According to r2SCAN, against HSE06's band edges, Sb on Mo's site in Bi2MoO6 [Pca21] has a defect's acceptor level, above the valence-band top of 0.60 eV and a defect's deepest level, from the nearer band edge of 0.60 eV.
According to r2SCAN+rVV10, MgCuAl3 [Pmma] has an energy of formation of -0.12 eV/atom.
At the r2SCAN+U level, a neutral V_{Ni} center in NiMgO₂ [No. 166] (nickel chemical potential at its upper limit) shows a defect formation energy of 4.49 eV.
According to PBEsol, the (101̄0) surface plane of Pd₄La₃ [No. 148] has a surface energy of 0.99 J/m2.